Simulation summary

With r2SCAN ΔSCF, we obtain for a N dopant on a P site adjacent to antisite P on the In sublattice in zincblende InP [No. 216] (charge 0, atom: In with 1 N at 2.12 Å and 3 P at 2.58 to 2.61 Å, 2.1 Å from the defect) (remark: such values missed their lab check, which had only other elements; one k-point can split like atoms by about 0.3 eV) a change in indium 3d binding energy from its perfect-crystal value of -0.32 eV, an initial-state contribution to the In 3d core-level shift relative to the perfect crystal of -0.42 eV and a core-hole screening component of the indium 3d XPS chemical shift vs. the defect-free crystal of 0.10 eV.